Within a mean-field microkinetic model on r2SCAN+rVV10//rev-vdW-DF2 (worse than guessing on published processes), thermal PtSi ALD on PtSi(011) (Si termination, b < a < c) with PtF₆ precursor followed by SiH₃CH₃ co-reactant (doses: 10 Pa for 2 s then 100 Pa for 10 s, with 5 s purges) (remark: this model missed its lab check; some by-products' volatility is assumed; saturation is unsure, as dense layers rebuild the surface; self-limited growth; the amount may depend on the film's assumed reach) is found to have a net growth per cycle (GPC) of Pt at 300 °C of 1.8 atoms/nm², a net growth per cycle (GPC) of Si at 300 °C of 1.8 atoms/nm², a net growth per cycle (GPC) of Pt at 400 °C of 10 atoms/nm² and a net growth per cycle (GPC) of Si at 400 °C of 10 atoms/nm².